Computed values

Na5Al3F14 (P4/mnc), (100) surface, ending in half a plane of F over 2 Na | r2SCAN | surface energy: 0.7 J/m2
CaZn2Al2 intermetallic (I4/mmm, no. 139), (101) surface plane, outermost layer a half-occupied layer of Ca, subsurface Al | r2SCAN | surface energy: 1.2 J/m2
(10-10) Hf5Si3N surface (P63/mcm, no. 193), outermost layer Si, subsurface Hf | r2SCAN | surface energy: 2.2 J/m2
V2SiO4 (Pnma), (010) surface, ending in half a plane of V over O | r2SCAN+U | surface energy: 1.6 J/m2
CaB2O(OH)6·2H2O (P-1), (001) surface, ending in H over H, O (out of OH), H, H (out of OH) and O | r2SCAN+rVV10 | surface energy: 0.5 J/m2
LaAg2 intermetallic (Imma, no. 74), (101) surface plane, outermost layer 2 Ag, subsurface La | r2SCAN | surface energy: 1.1 J/m2
Nb2NiAl3 (P63/mmc), (10-11) surface, ending in half a plane of Ni over 2 Al | r2SCAN | surface energy: 2.5 J/m2
BaMgBiF (barium magnesium bismuth fluoride) (P4/nmm, no. 129), (101) surface plane, outermost layer Ba, subsurface MgF | r2SCAN+rVV10 | surface energy: 0.7 J/m2
6H-SiC (P63mc), (10-10) surface, ending in SiC over SiC | r2SCAN | surface energy: 3.3 J/m2; vs observed: SiC (phase not stated): mean surface energy 2.8 J/m² (ceramic)
Ti2AlN (titanium aluminum nitride) (R-3m, no. 166), (10-11) surface plane, outermost layer a half-occupied layer of Al, subsurface Ti | r2SCAN | surface energy: 2.1 J/m2
(110) C7H9BrCuN surface (C2/c, no. 15), outermost layer a half-occupied layer of H, subsurface H (out of CH), CH (out of C2H), H, H, a half-occupied layer of C, C, C (out of C2H), C (out of CH), 3 H, C, a half-occupied layer of H and C | r2SCAN+rVV10 | surface energy: 0.1 J/m2
(011) SbAsO4 surface (P21/m, no. 11), outermost layer Sb, subsurface O and 2 O | r2SCAN+rVV10 | surface energy: 0.6 J/m2
(40-3) β-Bi2Ti4O11 surface, outermost layer O, subsurface O and O | r2SCAN | surface energy: 0.8 J/m2
VB2O4 (C2/c), (110) surface, ending in O over B | r2SCAN+U | surface energy: 0.8 J/m2
(100) LiBH4·H2O surface (P21/c, no. 14), outermost layer H, subsurface H and H | r2SCAN+rVV10 | surface energy: 0.2 J/m2
Ca3Ni7B2 (calcium nickel boride) (R-3m, no. 166), (0001) surface plane, outermost layer a half-occupied layer of Ni, subsurface Ca | r2SCAN | surface energy: 1.3 J/m2